1L-PbTe in the SnS-type phase, relaxed from a polar start by r2SCAN+rVV10 (remark: not checked against measurements; it has no polar well) -> minimum Pb–Te distance for 5-fold coordinated Pb 3.00 Å, largest Pb–Te interatomic distance for Pb with 5 neighbours 3.27 Å